Computed values

C₁₁H₁₁BrO₂S in Cc by r²SCAN+rVV10 -> field gradient Vzz (S) -20.3 ×10²¹ V/m², field gradient's asymmetry (S) 0.21, quadrupole coupling size (S) 34.1 MHz, highest NQR line (S) 17.2 MHz, field gradient Vzz (Br) 73.6 ×10²¹ V/m², field gradient's asymmetry (Br) 0.05
Na₃Sr₃Bi₂P in P6̄2m by r²SCAN+rVV10 -> field gradient Vzz (P) 0.094 ×10²¹ V/m², field gradient's asymmetry (P) 0.00